Bi28Mo2O47 [P1], N on O's site by the study of a defect (r²SCAN, against HSE06's band edges) → defect formation energy at mid-gap under the most favorable growth conditions 1.62 eV
rhombohedral BiAlO3 [R3c], Fe in an interstitial position by the study of a defect (r²SCAN, against HSE06's band edges) → defect formation energy at mid-gap under the most favorable growth conditions 3.02 eV, formation energy of the interstitial with the Fermi level at midgap, referenced to the pure element 2.01 eV
In6MoO12 [R-3], Li substitutional on In by the study of a defect (r²SCAN, against HSE06's band edges) → defect formation energy at mid-gap under the most favorable growth conditions 2.48 eV
germanous oxide (GeO) [P2_12_12_1], Ni in an interstitial position by the study of a defect (r²SCAN, against HSE06's band edges) → defect formation energy at mid-gap under the most favorable growth conditions 1.50 eV, formation energy of the interstitial with the Fermi level at midgap, referenced to the pure element 0.97 eV
ordered CdTe0.75Se0.25 [Pmm2], Li substitutional on Cd by the study of a defect (r²SCAN+rVV10, against HSE06's band edges) → defect formation energy at mid-gap under the most favorable growth conditions 0.29 eV
Ca11Al14O32 [C2], Ni substitutional on Al by the study of a defect (r²SCAN, against HSE06's band edges) → defect formation energy at mid-gap under the most favorable growth conditions 1.21 eV
BeZnGe2As4 [I-42m], Sn substitutional on As by the study of a defect (r²SCAN, against HSE06's band edges) → defect formation energy at mid-gap under the most favorable growth conditions 1.29 eV
Al2GeTe [I-42d], Sn substitutional on Te by the study of a defect (r²SCAN+rVV10, against HSE06's band edges) → defect formation energy at mid-gap under the most favorable growth conditions 1.32 eV
Zr3O3N2 [Cmcm], Li in an interstitial position by the study of a defect (r²SCAN, against HSE06's band edges) → defect formation energy at mid-gap under the most favorable growth conditions -0.07 eV, formation energy of the interstitial with the Fermi level at midgap, referenced to the pure element -1.51 eV
calciotantite (CaTa4O11), vanadium substitutional on Ta by the study of a defect (r²SCAN, against HSE06's band edges) → defect formation energy at mid-gap under the most favorable growth conditions 0.96 eV
BaMgBiF [P4/nmm], Pb on Bi's site by the study of a defect (r²SCAN+rVV10, against HSE06's band edges) → defect formation energy at mid-gap under the most favorable growth conditions 0.28 eV
Ba6Ge2O [P21/c], interstitial Cu by the study of a defect (r²SCAN, against HSE06's band edges) → defect formation energy at mid-gap under the most favorable growth conditions 0.90 eV, formation energy of the interstitial with the Fermi level at midgap, referenced to the pure element 0.82 eV
ordered Mg0.25Cd0.25Zn0.5Se [I-42m], As in an interstitial position by the study of a defect (r²SCAN+rVV10, against HSE06's band edges) → defect formation energy at mid-gap under the most favorable growth conditions 2.87 eV, formation energy of the interstitial with the Fermi level at midgap, referenced to the pure element 2.87 eV
In2AlSb3 [I-4m2], Se in an interstitial position by the study of a defect (r²SCAN+rVV10, against HSE06's band edges) → defect formation energy at mid-gap under the most favorable growth conditions 1.99 eV, formation energy of the interstitial with the Fermi level at midgap, referenced to the pure element 0.66 eV
ordered Cd0.875Zn0.125Te [F-43m], K substitutional on Cd by the study of a defect (r²SCAN+rVV10, against HSE06's band edges, with one trapped carrier's self-interaction removed) → defect formation energy at mid-gap under the most favorable growth conditions 1.50 eV, ΔHf of the defect at EF = E_VBM + Eg/2 on its energetically preferred site, in its most favorable growth limit 1.50 eV
CdInPSe [R3m], Ca substitutional on In by the study of a defect (r²SCAN+rVV10, against HSE06's band edges, with one trapped carrier's self-interaction removed) → defect formation energy at mid-gap under the most favorable growth conditions 2.28 eV